Benchmark for Pb3Y2Sn3S12 (Pmc21)

Density
- calculated, r²SCAN: 5.51 g/cm³
- measured: 5.6622 g/cm³ (orthorhombic, calculated from X-ray cell)